First-principles data

Formula; Space group; Case; Functional; Result
AuRu₄Ta; F-43m; constrained to the TaFe₄Au lattice; MACE-MPA-0 (machine-learned potential); "isotropic shear modulus μ (Hill approximation) 143.1 GPa; isotropic Young's modulus in the Voigt–Reuss–Hill (VRH) scheme 398.9 GPa; elastic tensor component C11 806.3 GPa; elastic tensor component C12 539.4 GPa; elastic tensor component C44 149.9 GPa; VRH Poisson's ratio 0.394"
Sc6As4SeS; C2; -; r²SCAN; density of electronic states g(E) within roughly 0.4 eV on either side of the Fermi level 0.327 states/eV per atom